Simulation summary

Pb₃ZnCa₅(112̄0) [P6₃/mcm, No. 193], 9.4 Å thick layer by vdW-DF3-opt1 -> density of states within about 0.2 eV of the Fermi energy 0.767 states/eV per atom